Formula & Symmetry & Case & Method & Result \\
\hline
HfZrO4 & P-4m2 & - & PET-MAD-S 1.6 (machine-learned potential) & volume 11.2 Å³ per atom \\
SrPdAg4 & P-6m2 & - & DFT-r2SCAN & formation energy -0.28 eV per atom \\
V2Al & Cmcm & +2% biaxial strain in the (010) plane & DFT-HSE06 & density of states within about 0.2 eV of the Fermi level 0.557 states/eV per atom; energy relative to the unstrained cell 6.894 meV/atom; mean in-plane stress, positive in tension 4.151 GPa \\
HfTiGe2Si2 & C2 & - & PET-OMAD-S (machine-learned potential) & shear modulus (Hill average) 87.34 GPa; Young's modulus (Hill average) 212.7 GPa; Poisson's ratio (Hill average) 0.217; longitudinal speed of sound in a polycrystal 5.656 km/s; transverse speed of sound in a polycrystal 3.399 km/s; elastic Debye temperature 447.4 K \\